Calculations on strontium lanthanum niobium oxide (Sr2LaNbO6) (I4/m, no. 87) with MS-B86bl yield a total energy with respect to the R-3 structure of 22.65 meV per atom.
Calculations on zinc titanium oxide (ZnTiO3) (Cmc21, no. 36) with AM05 (remark: doubtful: it includes the strain energy of another functional's geometry) yield a total energy with respect to the R-3 structure of 59.02 meV per atom.